First-principles data

germanium monoarsenide (R3m) by r²SCAN => shear modulus 20 GPa, Young's modulus 47 GPa
ZrTiNb (P3m1) by r²SCAN => shear modulus 28 GPa, Young's modulus 77 GPa [observed: ZrTiNb (Im-3m): Young's modulus 88 GPa (polycrystal, 298 K, tensile test)]
Rb2HfTe2F (P-3m1) by r2SCAN+rVV10 => shear modulus 20 GPa, Young's modulus 51 GPa
half-Heusler LaPtBi (F-43m) by r²SCAN => shear modulus 35 GPa, Young's modulus 93 GPa
Rb₆Mn₂ZrO₂F₁₀ (I4/mmm) by r2SCAN+U+rVV10 => shear modulus 24 GPa, Young's modulus 62 GPa
Mn₄Al₃Si₅ (P4mm) by r²SCAN => shear modulus 144 GPa, Young's modulus 344 GPa
CaMn₂O₃ (P3̄m1) by r2SCAN+U => shear modulus 67 GPa, Young's modulus 173 GPa
ferric niobate (P2₁/c) by r2SCAN+U => shear modulus 100 GPa, Young's modulus 258 GPa
B2 CuBe by r2SCAN+rVV10 => shear modulus 82 GPa, Young's modulus 210 GPa
Tl2La4Ag4Te9 (C2/m) by r²SCAN => shear modulus 16 GPa, Young's modulus 42 GPa
YAlTeO₆ (P312) by r²SCAN => shear modulus 86 GPa, Young's modulus 219 GPa
ordered Ga₀.₅Al₀.₅Cl₂ (Pnna) by r²SCAN => shear modulus 5 GPa, Young's modulus 12 GPa